At the evGW0 level, Mg2SeS in P-6m2 shows a theoretical band gap of 4.64 eV.

At the DFT-r2SCAN level, cubic Cs2O3Sn2 in I213, no. 199 shows a formation energy of -1.57 eV/atom.